Task: estimate the optPBE-vdW result for Lu2ScSn3O6 (lutetium scandium tin oxide) (#12).
Answer: volume 17 Å³/atom

Task: estimate the vdW-DF3-opt2 result for YHfGe (yttrium hafnium germanide) (#129).
Answer: density of states within about 0.2 eV of the Fermi level 0.803 states/eV per atom

Q: What does HSE06 give for Hg4S3Se (#139) (remark: without LO-TO splitting)?
A: The top optical phonon is 232 cm-1.

Task: estimate the WC result for WPt3 intermetallic (#139) (5 GPa).
Answer: volume 15 Å³/atom